Calculated properties

When Ti₄RhPd [P4/mmm, No. 123] is calculated with DFT (PBEsol) (remark: without LO-TO splitting), the top zone-centre optical mode is 324 cm^-1.